Simulation summary

HSE06 run on AcOH(10-10) surface (R-3m), 7.2 Å film finished: ionisation energy = 5.01 eV
MVS run on Mg4PtSi2 (R-3m), (11-20) surface, 6.6 Å film finished: theoretical bandgap energy = 0.00 eV